DFT-r2SCAN run on Li3MoO3F3 [R3] finished: heat of formation = -2.71 eV per atom
HSEsol run on Ca2ScSe3 [#12] finished: calculated energy gap = 0.00 eV
DFT-r2SCAN run on NaIrS2 [R3m] finished: lowest optical-branch frequency at the BZ center (negative for an imaginary mode) = 112.0 cm-1, mean high-frequency relative permittivity = 8.482, long-wavelength index of refraction (isotropic average) = 2.912
PET-MAD-S 1.6 (machine-learned potential) run on Sc6AgAuIn4 [#139] finished: Voigt–Reuss–Hill shear modulus = 30.52 GPa, Hill Young's modulus EH = 79.96 GPa, elastic stiffness c11 = 114.8 GPa, elastic stiffness c12 = 27.73 GPa, elastic stiffness c13 = 64.75 GPa, elastic stiffness c33 = 88.64 GPa
r2SCAN+D3(BJ) run on 2H-NbS2 [P63/mmc], +2% uniaxial strain along [11-20] finished: D(E) averaged from about 0.2 eV below to about 0.2 eV above EF = 0.906 states/eV per atom, energy relative to the unstrained structure = 3.837 meV per atom, longitudinal stress in uniaxial tension (+) or compression (−) = 3.043 GPa
optB86b-vdW run on KSr2O6I [#148], (11-20)-plane biaxial strain: -0.75% finished: calculated energy gap = 2.96 eV
DFT-HSE06 run on Hf2Zr2O [#164] finished: atomic volume = 18.8 A^3/atom
r2SCAN+D3(BJ)-ATM run on YAgGa2Al [#22] finished: atomic volume = 18.7 A^3/atom
r2SCAN-L run on KAg2SbSe4 [I-42m], -1% biaxial strain in the (100) plane finished: energy relative to the unstrained structure = -7.061 meV per atom, mean in-plane stress σ∥ (positive = tensile) = 0.306 GPa
DFT-HSE06 run on Ca2TaNO3 [#63], at the lattice parameters of Sr2TaNO3 finished: mean nearest-neighbor separation = 2.134 Å, ⟨d⟩ from the Ca site to its 8 NNs = 2.687 Å
DFT-r2SCAN run on CsScS2 [#194], pressure: 3 GPa finished: lowest optical-branch frequency at the BZ center (negative for an imaginary mode) = 54.16 cm-1, mean high-frequency relative permittivity = 5.488, long-wavelength index of refraction (isotropic average) = 2.343, signed birefringence (nε − nω) = -0.186
DFT-PBEsol run on CdZn3S3Te [#156] finished: heat of formation = -0.59 eV per atom